Calculated properties

Formula & System & Method & Remark & Thermodynamic threshold (T = 0 K) [eV] \\
\hline
gas-phase dissociative electron attachment e⁻ + BMeCl → BMe + Cl⁻ & - & r2SCAN-D4//ωB97X-D3(BJ) & not checked against measurements & 0.95 \\
the gas-phase dissociative ionization e⁻ + SeH(NEtMe) → Se(NEtMe) + H⁺ + 2 e⁻ & - & ωB97M-V//ωB97X-D3(BJ) & not checked against measurements & 16.17 \\
dissociative electron capture by gaseous RuCl4 to give RuCl3 + Cl⁻ & - & CCSD(T)//ωB97X-D3(BJ) & not checked against measurements; a ground state's spin is unsure & -1.13 \\
the gas-phase dissociative electron attachment e⁻ + Mo(cod) → Mo⁻ + cod & cod: 1,5-cyclooctadiene & ωB97M-V//ωB97X-D3(BJ) & not checked against measurements; far from the other functionals & 0.94 \\
gas-phase dissociative electron attachment e⁻ + GaMeCl → GaMe + Cl⁻ & - & r2SCAN-D4//ωB97X-D3(BJ) & not checked against measurements & -0.40 \\
gas-phase ion-pair formation e⁻ + InH2(NHMe) → InH(NHMe)⁺ + H⁻ + e⁻ & - & r2SCAN-D4//ωB97X-D3(BJ) & not checked against measurements & 8.89 \\
the gas-phase dissociative electron attachment e⁻ + HfF4 → HfF3⁻ + F & - & ωB97M-V//ωB97X-D3(BJ) & not checked against measurements & 5.70 \\
the gas-phase dissociative electron attachment e⁻ + PH(iPr) → PH⁻ + iPr & - & B2GP-PLYP-D3(BJ)//ωB97X-D3(BJ) & not checked against measurements & 1.70 \\
dissociative electron attachment to gas-phase CF$_{3}$Cl yielding CF$_{2}$Cl⁻ + F & - & B2GP-PLYP-D3(BJ)//ωB97X-D3(BJ) & not checked against measurements & 3.18 \\
gas-phase DI channel e⁻ + CH$_{3}$Cl → 2e⁻ + CH$_{2}$Cl⁺ + H & - & ωB97M-V//ωB97X-D3(BJ) & - & 12.86 \\
gas-phase dissociative ionization e⁻ + Ru(allyl)Cl(CO)3 → Ru(allyl)Cl(CO)2 + CO⁺ + 2 e⁻ & - & PBE0-D3(BJ)//ωB97X-D3(BJ) & not checked against measurements & 15.60 \\
gas-phase dissociative electron attachment e⁻ + MoMeF2 → MoF2⁻ + CH3 & - & ωB97M-V//ωB97X-D3(BJ) & not checked against measurements; a ground state's spin is unsure & 1.36 \\
Br⁻ formation from gas-phase CuBr by electron attachment with loss of atomic Cu & - & B2GP-PLYP-D3(BJ)//ωB97X-D3(BJ) & not checked against measurements & -0.02 \\
the gas-phase dissociative electron attachment e⁻ + Nb(SiH3)F4 → NbF4 + SiH3⁻ & - & ωB97M-V//ωB97X-D3(BJ) & not checked against measurements & 0.31 \\
gas-phase ion-pair dissociation e⁻ + CBr$_{3}$I → CBr$_{2}$I⁺ + Br⁻ + e⁻ & - & PBE0-D3(BJ)//ωB97X-D3(BJ) & not checked against measurements & 6.57 \\
the gas-phase ion-pair formation e⁻ + ZrCl2(OH) → ZrCl(OH)⁺ + Cl⁻ + e⁻ & - & PBE0-D3(BJ)//ωB97X-D3(BJ) & not checked against measurements & 8.47 \\